Computed values

Sr2CN2Cl2 (space group C2/m), (100) surface, 14.3 Å film by revPBE → surface energy per unit area 0.6 J m-2
NbPb$_{2}$ScO$_{6}$ (space group Amm2) by PBE → K$_{0}$ 89 GPa
Al$_{2}$Ga$_{2}$GeO$_{8}$ (space group C2/m) by PBEsol → hole eff. mass (directional harmonic avg.) 2.836 mₑ, shear modulus (VRH average) 90.03 GPa, Hill-averaged Young's modulus 229.3 GPa, isotropic Poisson ratio (VRH) 0.274, longitudinal sound speed in the polycrystalline material 7.697 km s⁻¹
TiPBr (space group P3m1), nanosheet, layer count 3 by r2SCAN+D3(BJ) → ⟨d$_{NN}$⟩ 2.492 Å, thickness d from the bottommost to the topmost atom 15.18 Å, average layer-to-layer distance 6.085 Å
TaSiAs(100) surface (space group P4/nmm), film thickness 5.2 Å by LDA (remark: doubtful: it includes the strain energy of another functional's geometry) → surface energy per unit area 2.4 J m-2
BiSb$_{3}$SeTe$_{5}$ (space group Cm), P replacing Te (PTe) (site 1 of 5), site fraction 1/15 by PBE+D3(BJ) → calculated E$_{gap}$ (HOMO-LUMO) 0.000 eV
Zn$_{3}$O$_{2}$S(100) surface (space group Imm2), film thickness 5.2 Å by PBE → ⟨d$_{NN}$⟩ 1.984 Å, distance between the top and bottom atomic planes of the slab 4.144 Å, minimum interatomic distance 1.878 Å
ordered Sn$_{0.125}$Ge$_{0.125}$Si$_{0.75}$ (space group Cm) by LDA → K$_{0}$ 86 GPa